Simulation summary

At the HSE level, $\mathrm{I_{Te}}$ in cubic K$_{2}$Te (Fm-3m) (substituted fraction x = 1/8) shows a calculated largest spacing between adjacent energy levels near the Fermi level of 2.336 eV, a calculated energy separation between the highest filled and lowest empty states of 0.000 eV and a highest spin magnetic moment among all atomic sites of 0.007 μB.
At the GGA-PBE level, trigonal GaBNSb (P3m1) shows an electronic density of states near the Fermi level (within about 0.2 eV) of 0.127 states/eV per atom.
According to r²SCAN, trigonal ordered SnWS$_{2}$Te$_{1.5}$Se$_{0.5}$ (P3m1) (remark: doubtful: it includes the strain energy of another functional's geometry) has an E$_{form}$ of -0.19 eV/atom.
According to PET-MAD-S 1.6 (machine-learned potential), tetragonal ordered Hf$_{0.5}$Ti$_{0.5}$V$_{2}$H$_{4}$ (I-4) has an E$_{form}$ of -0.28 eV/atom.